Calculated properties

At the HISS level, trivalent Ge center back-bonded to two Ge atoms and one O atom near the Ge(001)/GeO₂ interface (0.9 Å into the Ge from interface 1, total charge 0, reaction: among the atoms of Ge-Cl + H2O, a step that breaks Ge-Cl and O-H and forms Ge-O, Ge-Cl, Ge-O and O-H) (remark: one path at one site in one model; may include a change elsewhere in the stack; not checked against measurements) shows an energy of the initial state relative to the neutral passivated site alone and H2O in the gas of -0.10 eV and an energy of the final state relative to the neutral passivated site alone and H2O in the gas of -0.08 eV. At the DFT (r2SCAN) level, an In atom (bonded to 5 O; 3.33 Å from the defect) (the higher in shift of 2 such) at an O vacancy holding two H (charge 0; as two H on metals; the missing O was bonded to 1 In and 3 Zn; nearest metals In at 2.0 Å, Zn at 2.1 Å, Zn at 2.1 Å, Zn at 2.3 Å and In at 3.3 Å) in amorphous indium zinc oxide with an atomic In:Zn ratio of 1:3 (remark: not checked against measurements; a learned potential made the glass; with the core hole its sign may differ) shows an initial-state In 1s binding-energy shift (relative to its element's mean in the defect-free film) of 0.43 eV and an initial-state In 1s binding-energy shift (relative to the same atom without the defect) of 0.02 eV. According to r²SCAN+rVV10, a Cl atom (in Cl2Sb; bonded to Sb; accepting an H bond from O; one of 2 alike) of the adsorbed product of the step O-H* + SbCl3 → O-SbCl2* + HCl on hydroxylated α-Al2O3(0001), with 15.3 bridging OH per nm² (coverage 0.73 per nm²) (remark: the product may have lower forms) has a bond length Cl-Sb of 2.47 Å, a hydrogen-bond length from H to its acceptor (accepted from O) of 2.29 Å and a height above the adsorbate-free surface's top heavy atom of 2.7 Å. At the r²SCAN on HSE06 geometries level, the N–vacancy complex (N_O–V_O) in A-La₂O₃ (charge 0, spin 1/2, on the O site with 6 La at a mean 2.73 Å and the O site with 4 La at a mean 2.39 Å, about Cs symmetry, nucleus: N with 4 La at 2.33 to 2.41 Å, part of the defect, 4.62 Å from the atom with the most spin) shows a quadrupole coupling eQVzz/h of ¹⁴N of 0.74 MHz and a net spin on the atom (in its Voronoi cell) of 0.026 electrons. At the r²SCAN molecular dynamics level, the recoil ejection of O from the surface of rearranged form of fluorinated wurtzite ZnO(10-10), with F (kick along the outward normal to the O atom, which has 3 O-Zn bonds to the surface and lies 1.73 Å below the highest atom, 1.34 nm² cell at 0 K, one trajectory after a recoil of 7.284 eV) shows a magnetic moment within the O's atomic spheres (at 91 fs) of 1.57 μB. At the HSE06 ΔSCF on r²SCAN+rVV10 geometries level, a surface Hf atom (bonded to 5 O and F, and to Cl of the adsorbate; 3.4 Å below the adsorbate-free surface's top heavy atom) beside intact adsorbed TaCl5 on HfO₂ (amorphous, 6.7 surface F per nm²) (coverage 0.84 × 10¹⁴ cm⁻²) (remark: its lab check passed, but had no case like this; one small patch, and a learned potential made the glass; the surface is metastable, as it has a lower form; its calibration, in a metal, may not carry over; less sure for a transition metal in a compound) shows a core-level Hf 4f7/2 binding energy (from the vacuum level of the adsorbate-free surface, calibrated to one measured line) of 22.45 eV. According to PBEsol ΔSCF on HSE06 geometries, an O atom (bonded to 1 H at 0.97 Å and 2 Hf at 2.13 to 2.23 Å; bonded to the added H; 2.2 Å into the amorphous HfO2 from the interface) at interstitial H (charge +1; 1.3 Å into the amorphous HfO2 from the interface) in a stack of bilayer of a-HfO₂ on top of a-SiO₂ (remark: atoms' shifts narrowly missed their lab check; one small model of the interface; includes a wider rearrangement of the stack) has a core-level O 1s binding-energy shift (relative to the same atom without the defect) of 1.95 eV, an initial-state part of the O 1s shift (relative to the same atom without the defect) of 1.05 eV and a final-state (screening) part of the O 1s shift (relative to the same atom without the defect) of 0.90 eV. At the DD-PBE0 on HSE06 geometries level, N on O's site next to a vacancy of Mg in MgO (Fm-3m) (charge -1, spin 1, about C2v symmetry, nucleus: O with 5 Mg at 1.99 to 2.06 Å, 3.05 Å from the atom with the most spin, mean of 4 alike) shows an isotropic ¹⁷O hyperfine coupling a of -2.52 MHz, an axial ¹⁷O hyperfine coupling b (A∥ = a + 2b) of -2.06 MHz, a quadrupole coupling eQVzz/h of ¹⁷O of 1.25 MHz and a net spin on the atom (in its Voronoi cell) of 0.020 electrons. According to TASK on r²SCAN geometries, Pb-doped InGaZnO₄ (R3m, 25% of Zn sites substituted, 3.1×10²¹ cm⁻³) (periodically doped crystal, Ga and Zn segregated by layer, neutral dopants in a C_s configuration, cell held at the pristine r2SCAN size and shape, no spin-orbit interaction) (remark: not checked against measurements; the host is distorted throughout the cell; one dopant per cell can't show mixed charge states) has a number of free carriers per dopant in the host's bands of 0.00. At the LAK on r²SCAN geometries level, an O atom (bonded to 2 In and 2 Zn; 3.21 Å from the defect) at interstitial H (charge -1; as a hydroxyl; nearest metals Zn at 2.3 Å, Zn at 2.4 Å, In at 2.5 Å, Zn at 2.7 Å and Ga at 2.8 Å) in amorphous In-Ga-Zn oxide (In:Ga:Zn = 5:1:3) (remark: such values missed their lab check; a learned potential made the glass; the structure isn't a minimum in HSE06; it may ionize in a larger cell; metals trap two of the electrons, and in HSE06 such forms are almost never as stable as charge +1; includes a lasting rearrangement of the glass) shows a quadrupole coupling C_Q of ¹⁷O of -0.98 MHz. At the HISS level, the Ga–S complex (Ga_Si–S_Si) in diamond cubic Si (overall spin moment 0 μB when the defect charge is +1, 1 μB when it is 0) (remark: such values missed their lab check) shows a vertical emission energy if radiative (electron capture at charge +1) of 0.12 eV, a vertical photoionization energy (electron release from charge 0) of 0.21 eV, a vertical emission energy if radiative (hole capture at charge 0) of 1.21 eV and a vertical photoionization energy (hole release from charge +1) of 1.29 eV. At the DFT (r2SCAN) level, diffusion of the pair of substitutional Ru and a vacancy on Ni sites along the Σ3 (112)[1-10] symmetric tilt grain boundary in CsCl-type NiAl (remark: not checked against measurements; may depend on the cell's width) shows a segregation energy from the same defect in bulk NiAl (negative if bound) of -0.01 eV.